First-principles data

compound  space group  system  method  computed E_gap [eV]
Cd4SeTe3  P4/mmm  -  HISS  0.0
ScInN2  R3m  -0.75% uniaxial strain along [0001]  GW (G0W0 from HSE06)  2.4